Simulation summary

With rev-vdW-DF2//r2SCAN+rVV10, we obtain for bis(ethylbenzene)molybdenum adsorbed on a full inhibitor layer of butanethiol (bound by BuSH → C4H9S* + ½ H2; 6.1 per nm²), less one molecule per cell, on bare W(110) (1.48 nm² cell) (remark: not checked against measurements; a structure isn't fully relaxed; the reference layer relaxed to a lower form) a molecular adsorption energy (negative if bound) of -0.43 eV.

With r2SCAN+rVV10, we obtain for the reaction MoCl5 → MoCl5* (between the inhibitors) at a full inhibitor layer of hexanethiol (bound by HexSH → C6H13S* + ½ H2; 5.9 per nm²), less one molecule per cell, on bare Mo(110) (1.54 nm² cell) (remark: not checked against measurements; the inhibitors move aside, over an unknown barrier; the reference layer relaxed to a lower form; the top may be a constrained point on the way into the layer) a transition-state energy (relative to the separated reactants) of -1.22 eV.

Calculations on the reaction N-H* + MoCl5 → N-MoCl4* + HCl at a full inhibitor layer of butyltrihydroxysilane (bound by Si(nBu)(OH)3 + NH2* → SiC4H11O3* + NH3; 3.4 per nm²) on amorphous Si3N4, surface groups: 4.3 NH2/nm² + 4.3 NH/nm² (1.16 nm² supercell) with r2SCAN+rVV10 (remark: not checked against measurements; a higher saddle may lie on the way; from a constrained structure, not a true saddle; its edge-sharing tetrahedra may be unusually reactive; one patch of a glass that a learned potential made; the slab has a lower form) yield a transition-state energy (relative to the separated reactants) of 2.16 eV and a shift of the transition-state energy by the inhibitor (inhibited less uninhibited surface, each at its best site) of 3.15 eV.

Calculations on dicobalt hexacarbonyl tert-butylacetylene adsorbed on a full inhibitor layer of aniline (bound by aniline → C6H6N* + ½ H2; 4.5 per nm²), less one molecule per cell, on clean TiN(100) surface (1.78 nm² supercell) with r2SCAN+rVV10 yield a shortest distance from the molecule's H to an inhibitor's H of 2.24 Å, a height of the precursor's Co above the undisturbed layer's top heavy atom of 2.5 Å and a net Bader charge of the adsorbed molecule of -0.03 e.

With transition-state theory on rev-vdW-DF2//r2SCAN+rVV10, we obtain for the reaction Hf(NMe2)4 → HfC8H24N4(H)* (in which the surface's O-H bond parts, with what it took from the surface in brackets; Hf(NMe2)4 = tetrakis(dimethylamido)hafnium) at a full inhibitor layer of isopropanol (bound by iPrOH + OH* → C3H7O* + H2O; 5.0 per nm²) on amorphous HfO2 with 6.7 OH per nm² (1.19 nm² cell, gas at 10 Pa) (remark: not checked against measurements; a product has no bond to the surface, and might desorb; one patch of a glass that a learned potential made; the product can fall back, so it assumes a further step that takes 1 s; with estimated vibrations) a log10 of the net rate per site in s⁻¹, ignoring competing reactions (150 °C) of -30.4, a log10 of the net rate per site in s⁻¹, ignoring competing reactions (250 °C) of -28.6 and a log10 of the net rate per site in s⁻¹, ignoring competing reactions (350 °C) of -27.3.

Calculations on the reaction [C6H5O]* + Ru(EtCp)2 → EtCp* + [C6H5O]Ru(EtCp) (Ru(EtCp)2 = bis(ethylcyclopentadienyl)ruthenium) at a full inhibitor layer of phenol (bound by phenol + OH* → C6H5O* + H2O; 4.1 per nm²), less one molecule per cell, on amorphous SiO2 film surface with an areal OH density of 4.1/nm² (1.45 nm² slab cell, gas phase at 10 Pa) with transition-state theory on rev-vdW-DF2//r2SCAN+rVV10 (remark: not checked against measurements; from a constrained structure, not a true saddle; one patch of a glass that a learned potential made; the slab has a lower form; with estimated vibrations) yield a Arrhenius activation energy of the reaction from the adsorbed state (250 °C) of 4.62 eV, a log10 of the rate constant of the reaction from the adsorbed state in s⁻¹ (250 °C) of -33.4 and a log10 of the reaction probability per collision (250 °C) of -45.3.

With rev-vdW-DF2//r2SCAN+rVV10, we obtain for the reaction Cu(hfac)2 → C10HCuF12O4* + H* (by C-H scission; Cu(hfac)2 = bis(hexafluoroacetylacetonato)copper) at a full inhibitor layer of (dimethylamino)trimethylsilane (bound by SiMe3(NMe2) → SiC5H14N* + ½ H2; 1.9 per nm²) on Ru (0001), bare (1.57 nm² supercell) (remark: not checked against measurements; an unconfirmed saddle; the inhibitors move aside, over an unknown barrier) a transition-state energy (relative to the separated reactants) of -0.16 eV and a shift of the transition-state energy by the inhibitor (inhibited less uninhibited surface, each at its best site) of 3.08 eV.

Calculations on tetrakis(dimethylamido)hafnium adsorbed on a full inhibitor layer of butylphosphonic acid (bound by BuPO3H2 → PC4H10O3* + H*; 2.8 per nm²), less one molecule per cell, on wurtzite-type CoO(0001) surface with a bridging OH coverage of 5.7 nm⁻² (model of the native oxide of Co) (1.40 nm² supercell) with transition-state theory on optB88-vdW//r2SCAN+rVV10 (remark: not checked against measurements; this method nearly closes the oxide's gap; with estimated vibrations) yield a Arrhenius activation energy of molecular desorption (250 °C) of 1.49 eV, a log10 of the rate constant of molecular desorption in s⁻¹ (150 °C) of 4.5, a log10 of the rate constant of molecular desorption in s⁻¹ (250 °C) of 8.0 and a log10 of the rate constant of molecular desorption in s⁻¹ (350 °C) of 10.2.

With optB88-vdW//r2SCAN+rVV10, we obtain for dicarbonyl(methylcyclopentadienyl)(nitrosyl)molybdenum adsorbed on amorphous Ta2O5 with 4.7 OH per nm² (1.27 nm² cell) (remark: not checked against measurements; one patch of a glass that a learned potential made; the slab has a lower form) a molecular adsorption energy (negative if bound) of -1.43 eV.

Calculations on the reaction [C4H9S]* + MoCl5 → Cl* + [C4H9S]MoCl4 at a full inhibitor layer of butanethiol (bound by BuSH → C4H9S* + H*; 3.6 per nm²) on bare CoSi2(111), ending in a Si-Co-Si trilayer (1.10 nm² cell, gas at 10 Pa) with transition-state theory on optB88-vdW//r2SCAN+rVV10 (remark: not checked against measurements; each molecule is taken to wait as the bound ion; with estimated vibrations) yield a log10 of the reaction probability per collision (400 °C) of -7.5.

With transition-state theory on optB88-vdW//r2SCAN+rVV10, we obtain for the reaction HfCl4 → HfCl3* + Cl* at a full inhibitor layer of phenylphosphonic acid (bound by PhPO3H2 → PC6H6O3* + ½ H2; 4.7 per nm²), less one molecule per cell, on Cu (111), bare (1.48 nm² slab cell, gas phase at 10 Pa) (remark: not checked against measurements; from a constrained structure, not a true saddle; the inhibitors move aside, over an unknown barrier; the rate leaves out the wait in a deeper state, so may be far too fast; the top may be a constrained point on the way into the layer; with estimated vibrations) a log10 of the rate constant of the reaction from the adsorbed state in s⁻¹ (250 °C) of 7.9.

With r2SCAN+rVV10, we obtain for the reaction C10H23OSi* + H2 → C10H24OSi + H* at a full inhibitor layer of (dimethylamino)dimethyl(octyl)silane (bound by SiMe2(nOct)(NMe2) + H* → SiC10H23* + C2H7N; 2.7 per nm²) on amorphous Al2O3 with 7.2 OH per nm² (1.11 nm² cell) (remark: this method missed its lab check on layers' densities and losses; crowded by its periodic images; one patch of a glass that a learned potential made; the slab has a lower form) a transition-state energy (relative to the separated reactants) of 1.65 eV.

With transition-state theory on HSE06-D3(BJ)//r2SCAN+rVV10, we obtain for the reaction Ru(chd)(CO)2* + H2 → RuH(CO)2(chd·H)* on AlN(0001), with NH2 on three in four of the top Al atoms and NH3 on the rest, carrying the product of Ru(chd)(CO)3 → Ru(chd)(CO)2* + CO (1.00 nm² slab cell, gas phase at 10 Pa) (remark: not checked against measurements; the polar slab has an unscreened field; the surface rearranged as it relaxed) a log10 of the rate constant of the reaction from the adsorbed state in s⁻¹ (250 °C) of 8.8.

Calculations on MoCl5 adsorbed on a full inhibitor layer of acetic acid (bound by AcOH + OH* → C2H3O2* + H2O; 4.1 per nm²) on amorphous MoO3 with 4.1 OH/nm² (model of the native oxide on Mo) (1.46 nm² slab cell, gas phase at 10 Pa) with transition-state theory on r2SCAN+rVV10 (remark: not checked against measurements; a structure isn't fully relaxed; one patch of a glass that a learned potential made; the reference layer relaxed to a lower form; with estimated vibrations) yield a log10 of the equilibrium fractional coverage by the intact molecule, ignoring reactions (400 °C) of -6.4.

With transition-state theory on optB88-vdW//r2SCAN+rVV10 (no better than guessing on published processes), we obtain for the initial uptake of HfCl4 with no inhibitor on H-passivated Si(110) surface, one H on each outermost Si atom, against amorphous SiO2 with an OH density of 4.1 per nm² (10 Pa precursor partial pressure) (remark: r2SCAN+rVV10 missed its lab check on sticking probabilities; first steps on ideal surfaces, not a film's selectivity; one patch of a glass that a learned potential made; the limits are for a further step that takes 1 s or no time; the slab has a lower form; this approach missed its lab check on selectivity) a lower limit of log10 of the uptake rate on H-terminated Si(110) over that on SiO2 (150 °C) of -24.9, a lower limit of log10 of the uptake rate on H-terminated Si(110) over that on SiO2 (250 °C) of -20.9, a lower limit of log10 of the uptake rate on H-terminated Si(110) over that on SiO2 (350 °C) of -18.2, a upper limit of log10 of the uptake rate on H-terminated Si(110) over that on SiO2 (150 °C) of -15.8, a upper limit of log10 of the uptake rate on H-terminated Si(110) over that on SiO2 (250 °C) of -13.6 and a upper limit of log10 of the uptake rate on H-terminated Si(110) over that on SiO2 (350 °C) of -12.0.

Calculations on the initial uptake of tetrakis(ethylmethylamido)hafnium with no inhibitor on bare Cu(111) versus hydroxylated wurtzite ZnO(0001), with 5.6 bridging OH per nm² (10 Pa precursor partial pressure) with transition-state theory on rev-vdW-DF2//r2SCAN+rVV10 (no better than guessing on published processes) (remark: this method missed its lab check on sticking probabilities; first steps on ideal surfaces, not a film's selectivity; this approach missed its lab check on selectivity; uptake on Cu(111) may be too high; uptake on ZnO may be too high) yield a log10 of the uptake rate on Cu(111) over that on ZnO (150 °C) of 0.0, a log10 of the uptake rate on Cu(111) over that on ZnO (250 °C) of -0.4 and a log10 of the uptake rate on Cu(111) over that on ZnO (350 °C) of -1.5.

Calculations on the reaction Ru(cymene)(chd) → C16H21Ru* + H* (by C-H scission, and then H2O leaves to the gas, taking the surface's OH with it; Ru(cymene)(chd) = (1,3-cyclohexadiene)(p-cymene)ruthenium) on Cu2O(100) with 5.6 bridging OH per nm² (a model of copper's native oxide) (1.43 nm² cell) with r2SCAN+rVV10 (remark: this method missed its lab check on barriers; a lower path may exist; crowded by its periodic images) yield an activation barrier (from the adsorbed state) of 1.56 eV.

Calculations on the reaction [C4H9S]* + Ru(EtCp)2 → EtCp* + [C4H9S]Ru(EtCp) (Ru(EtCp)2 = bis(ethylcyclopentadienyl)ruthenium) at a full inhibitor layer of butanethiol (bound by BuSH + NH2* → C4H9S* + NH3; 3.4 per nm²), less one molecule per cell, on NH2/H-terminated Si(100)-(2×1) (one of each per dimer, all NH2 on the same side of the dimer row) (1.18 nm² slab cell, gas phase at 10 Pa) with transition-state theory on rev-vdW-DF2//r2SCAN+rVV10 (remark: not checked against measurements; a higher saddle may lie on the way; crowded by its periodic images; from a constrained structure, not a true saddle; with estimated vibrations) yield a log10 of the rate constant of the reaction from the adsorbed state in s⁻¹ (250 °C) of -24.9.